Relaxed structures from a DFT study of the gas-phase protolysis Ta(CH3)3(OH)Cl + H2O → Ta(CH3)3(OH)2 + HCl

They can include metastable forms and fragments. Learned potentials proposed many of the starting structures.

A free molecule (3 C, 1 Cl, 10 H, 1 O and 1 Ta atoms, singlet), relaxed in ωB97X-D3(BJ):
16
pbc="F F F"
Ta 0.379 0.53 -0.247
C 0.3 -1.494 0.56
H 0.937 -1.557 1.46
H 0.697 -2.209 -0.182
H -0.715 -1.824 0.835
C -0.921 -0.347 -1.738
H -1.945 -0.297 -1.32
H -0.924 0.239 -2.671
H -0.703 -1.401 -1.965
C -0.331 1.071 1.712
H 0.11 0.463 2.516
H -1.425 0.912 1.719
H -0.146 2.137 1.916
Cl -0.477 2.603 -1.003
O 2.233 0.637 -0.471
H 2.932 0.536 -1.121

A free molecule (3 C, 1 Cl, 10 H, 1 O and 1 Ta atoms, singlet), relaxed in ωB97X-D3(BJ):
16
pbc="F F F"
Ta -0.008 0.04 -0.015
C 2.063 0.401 -0.467
H 2.166 0.627 -1.542
H 2.712 -0.451 -0.213
H 2.405 1.294 0.086
C -1.323 -0.699 -1.55
H -2.32 -0.243 -1.424
H -0.944 -0.381 -2.537
H -1.422 -1.795 -1.536
C -0.822 0.7 1.863
H -0.812 -0.086 2.633
H -1.86 1.044 1.709
H -0.244 1.569 2.224
Cl -0.449 2.21 -0.84
O 0.341 -1.676 0.637
H 0.518 -2.554 0.971

A free molecule (3 C, 11 H, 2 O and 1 Ta atoms, singlet), relaxed in ωB97X-D3(BJ):
17
pbc="F F F"
Ta -0.006 -0.097 -0.006
C 0.941 -1.089 -1.67
H 1.865 -1.605 -1.364
H 0.26 -1.805 -2.157
H 1.214 -0.321 -2.419
C -0.204 2.072 -0.001
H -0.122 2.441 1.037
H 0.64 2.509 -0.565
H -1.144 2.447 -0.432
C -0.715 -1.253 1.671
H -1.491 -1.975 1.369
H 0.108 -1.783 2.177
H -1.169 -0.557 2.402
O -1.705 -0.17 -0.855
H -2.497 0.207 -1.233
O 1.669 0.215 0.839
H 2.357 0.766 1.207

The reactants' complex (3 C, 1 Cl, 12 H, 2 O and 1 Ta atoms, singlet), relaxed in ωB97X-D3(BJ):
19
pbc="F F F"
Ta -0.183 -0.114 0.054
C -1.735 -1.26 1.016
H -2.599 -1.458 0.364
H -2.081 -0.725 1.917
H -1.32 -2.223 1.362
C -0.517 2.013 0.414
H -0.478 2.622 -0.503
H 0.109 2.475 1.193
H -1.561 2.034 0.784
C 1.265 -1.465 -0.863
H 0.73 -2.435 -0.857
H 2.205 -1.614 -0.309
H 1.489 -1.217 -1.913
Cl 0.991 -0.276 2.129
O -1.124 -0.008 -1.551
H -1.635 0.024 -2.357
O 1.871 1.166 -0.563
H 1.953 1.882 0.081
H 2.621 0.579 -0.398
